Simulation summary

At the HSE06 level, RbK2NpO5 (Immm) shows a computed electronic band gap of 3.16 eV. According to r2SCAN+rVV10, C18H28Br2O2 (P-1) has a size of the Br NMR quadrupolar coupling C_Q of 568 MHz and a highest nuclear quadrupole resonance frequency of bromine of 285 MHz. At the r²SCAN level, Ti2Rh3In2 (R-3m) (remark: metallic, and in good metals electrons carry most of the heat) shows a Pugh's ratio B/G of 2.39, a compressional wave velocity of 5.12 km/s, a sound velocity v_T (shear mode) of 2.65 km/s, an average speed of sound of 2.97 km/s, a Debye temperature θ_D of 343 K and a κ_min of 0.87 W/m-K. At the r²SCAN level, YScCr2B8 (Pmc21) shows a spin polarization at the Fermi level of -1 %.